DFT results

## rhombohedral Na$_{5}$ZnSiP [R3m]
r²SCAN results
mean atomic volume: 23 A^3/atom

## Ba2CdSb2 [Cmc21]
HSE06 results
mean atomic volume: 38 A^3/atom

## monoclinic Ag$_{2}$CdSe$_{2}$ [P2$_{1}$]
r²SCAN+rVV10 results
mean atomic volume: 23 A^3/atom

## monoclinic As$_{3}$POS$_{5}$ [P2$_{1}$/m]
r²SCAN+D4 results
mean atomic volume: 24 A^3/atom

## cubic TaIrGe [F$\bar{4}$3m]
PBE results
mean atomic volume: 18 A^3/atom

## orthorhombic LaNi$_{2}$H$_{7}$ [Amm2]
r²SCAN results
mean atomic volume: 8 A^3/atom

## tetragonal Co$_{2}$O(PO$_{4}$) [P4$_{1}$22]
r²SCAN results
mean atomic volume: 11 A^3/atom

## orthorhombic PtRuTe$_{4}$ [Pmn2$_{1}$]
r²SCAN results
mean atomic volume: 26 A^3/atom